Simulation summary

With a learned potential, in random cells that it relaxed and DFT didn't, we obtain for Cd2SnSiP4 in #82 (pair: Si Sn) an ordering energy ΔE_ord from a machine-learned interatomic potential, in cells optimised with that potential and not with DFT of 8 meV/atom.
With a learned potential, in random cells that it relaxed and DFT didn't, we obtain for titanium niobium carbide (TiNbC2) in #166 (pair: Nb Ti) an ordering energy ΔE_ord from a machine-learned interatomic potential, in cells optimised with that potential and not with DFT of 1 meV/atom.